First-principles data

Task: estimate the optB88-vdW on rev-vdW-DF2 geometries result for an ordered monolayer of the aminosilane C12H29NSi (O-H* + R-SiMe2(NMe2) → O-SiMe2R* + HNMe2, R = octyl) on hydroxylated monoclinic-phase ZrO2 (-111), bridging OH density 4.5 per nm² (2.25 molecules/nm², 1 per cell) (remark: not checked against measurements; includes a rearrangement of the surface).
Answer: reaction energy per molecule relative to the uncoated surface and gas-phase molecules (negative = favorable) -1.81 eV

Task: estimate the rev-vdW-DF2 result for an ordered monolayer of the phosphonic acid C18H39O3P (R-PO(OH)2 → RPO3H* + ½ H2, R = octadecyl) on clean Cu(110) single-crystal surface (3.19 molecules/nm², 2 per cell) (remark: not checked against measurements; a thicker slab binds a little more weakly).
Answer: reaction energy per molecule relative to the uncoated surface and gas-phase molecules (negative = favorable) -3.16 eV and monolayer formation energy per unit area from the uncoated surface and the gas (negative if favourable) -10.1 eV/nm²

Q: What does r²SCAN+rVV10 on rev-vdW-DF2 geometries give for an ordered monolayer of the alkyne C12H5F17 (R-C≡CH → RCC* + ½ H2, R = 1H,1H,2H,2H-perfluorodecyl) on adsorbate-free TiN(100) (2.8 molecules/nm², 1 per cell) (remark: not checked against measurements)?
A: The reaction energy per molecule relative to the uncoated surface and gas-phase molecules (negative = favorable) is -1.28 eV and the work function of the surface without the monolayer is 2.79 eV.

Task: estimate the rev-vdW-DF2 result for an ordered monolayer of the thiol C4H10S (R-SH → RS* + ½ H2, R = butyl) on bare CoSi2(111), ending in a Si-Co-Si trilayer (4.1 molecules per nm², 2 per cell) (remark: not checked against measurements).
Answer: reaction energy per molecule relative to the uncoated surface and gas-phase molecules (negative = favorable) -1.57 eV, monolayer formation energy per unit area from the uncoated surface and the gas (negative if favourable) -6.4 eV/nm² and work function of the surface without the monolayer 5.32 eV

Task: estimate the rev-vdW-DF2 result for an ordered monolayer of the amine C8H19N (R-NH2 → RNH2*, R = octyl) on clean Pt(111) single-crystal surface (3.75 molecules/nm², 1 per cell) (remark: not checked against measurements).
Answer: reaction energy per molecule relative to the uncoated surface and gas-phase molecules (negative = favorable) -1.72 eV, monolayer formation energy per unit area from the uncoated surface and the gas (negative if favourable) -6.4 eV/nm² and work function of the surface without the monolayer 5.99 eV

Task: estimate the rev-vdW-DF2 result for an ordered monolayer of the thiol C11H25NS (R-SH → RS* + ½ H2, R = 11-aminoundecyl) on clean W(110) single-crystal surface (3.54 molecules/nm², 1 per cell) (remark: not checked against measurements).
Answer: reaction energy per molecule relative to the uncoated surface and gas-phase molecules (negative = favorable) -3.39 eV, monolayer formation energy per unit area from the uncoated surface and the gas (negative if favourable) -12.0 eV/nm² and work function of the surface without the monolayer 5.06 eV

Q: What does rev-vdW-DF2 give for an ordered monolayer of the carboxylic acid C11H5F17O2 (R-COOH → RCOO* + H*, R = 1H,1H,2H,2H-perfluorodecyl, H* on a surface anion) on bare tetragonal SrTiO3(001), TiO2-ended (2.2 molecules per nm², 2 per cell) (remark: not checked against measurements)?
A: The reaction energy per molecule relative to the uncoated surface and gas-phase molecules (negative = favorable) is -2.69 eV and the monolayer formation energy per unit area from the uncoated surface and the gas (negative if favourable) is -5.9 eV/nm².

Task: estimate the optB88-vdW on rev-vdW-DF2 geometries result for an ordered monolayer of the carboxylic acid C7HF5O2 (R-COOH → RCOO* + H*, R = pentafluorophenyl, H* on a surface anion) on pristine α-Al2O3(0001) (2.04 molecules/nm², 2 per cell) (remark: not checked against measurements; a surface atom has sunk, which raises the work function, and another form may be as low).
Answer: reaction energy per molecule relative to the uncoated surface and gas-phase molecules (negative = favorable) -3.23 eV

Q: What does BEEF-vdW on rev-vdW-DF2 geometries give for an ordered monolayer of the sulfonic acid C10H5F17O3S (R-SO3H → RSO3* + H*, R = 1H,1H,2H,2H-perfluorodecyl, H* on a surface anion) on adsorbate-free GaN(10-10) (2.43 molecules/nm², 2 per cell) (remark: not checked against measurements)?
A: The reaction energy per molecule relative to the uncoated surface and gas-phase molecules (negative = favorable) is -4.26 eV.

Q: What does rev-vdW-DF2 give for an ordered monolayer of the carboxylic acid C11H5F17O2 (R-COOH → RCOO* + ½ H2, R = 1H,1H,2H,2H-perfluorodecyl) on adsorbate-free ZrN(100) (3.82 molecules/nm², 2 per cell) (remark: not checked against measurements)?
A: The reaction energy per molecule relative to the uncoated surface and gas-phase molecules (negative = favorable) is -3.51 eV, the monolayer formation energy per unit area from the uncoated surface and the gas (negative if favourable) is -13.4 eV/nm² and the work function of the surface without the monolayer is 2.73 eV.

Q: What does optB88-vdW on rev-vdW-DF2 geometries give for an ordered monolayer of the alcohol C18H38O (R-OH → RO* + ½ H2, R = octadecyl) on bare RuAl(110) (3.19 molecules per nm², 2 per cell) (remark: not checked against measurements; r2SCAN+rVV10's magnetism here may be an artefact)?
A: The reaction energy per molecule relative to the uncoated surface and gas-phase molecules (negative = favorable) is -3.12 eV.

Task: estimate the BEEF-vdW on rev-vdW-DF2 geometries result for an ordered monolayer of the phosphonic acid C11H25O3P (R-PO(OH)2 → RPO3H* + H*, R = undecyl, H* on a surface anion) on unpassivated (110) face of rutile-structured TiO2 (3.49 molecules/nm², 2 per cell) (remark: not checked against measurements; sensitive to the slab's thickness; protons moved, so the layer isn't quite the equation's product).
Answer: reaction energy per molecule relative to the uncoated surface and gas-phase molecules (negative = favorable) -2.40 eV

Q: What does rev-vdW-DF2 give for an ordered monolayer of the sulfonic acid C18H38O3S (R-SO3H → RSO3* + ½ H2, R = octadecyl) on clean Rh(111) single-crystal surface (4.6 molecules/nm², 2 per cell) (remark: not checked against measurements)?
A: The reaction energy per molecule relative to the uncoated surface and gas-phase molecules (negative = favorable) is -2.60 eV, the monolayer formation energy per unit area from the uncoated surface and the gas (negative if favourable) is -11.9 eV/nm² and the work function of the surface without the monolayer is 5.46 eV.

Q: What does rev-vdW-DF2 give for an ordered monolayer of the amine C8H19N (R-NH2 → RNH2*, R = octyl) on clean Ag(111) single-crystal surface (3.97 molecules/nm², 2 per cell) (remark: not checked against measurements; not every molecule is bonded to the surface)?
A: The reaction energy per molecule relative to the uncoated surface and gas-phase molecules (negative = favorable) is -1.07 eV and the monolayer formation energy per unit area from the uncoated surface and the gas (negative if favourable) is -4.2 eV/nm².

Q: What does optB88-vdW on rev-vdW-DF2 geometries give for an ordered monolayer of the carboxylic acid C7HF5O2 (R-COOH → RCOO* + H*, R = pentafluorophenyl, H* on a surface anion) on bare (-111) surface of the monoclinic polymorph of HfO2 (2.29 molecules/nm², 1 per cell) (remark: not checked against measurements)?
A: The reaction energy per molecule relative to the uncoated surface and gas-phase molecules (negative = favorable) is -3.06 eV.

Q: What does BEEF-vdW on rev-vdW-DF2 geometries give for an ordered monolayer of the alkene C6H12 (C-H* + R-CH=CH2 → C-CH2CH2R*, R = butyl) on diamond(111) with complete H termination of the top C atoms, one H each (3.65 molecules/nm², 1 per cell) (remark: not checked against measurements)?
A: The reaction energy per molecule relative to the uncoated surface and gas-phase molecules (negative = favorable) is -0.18 eV.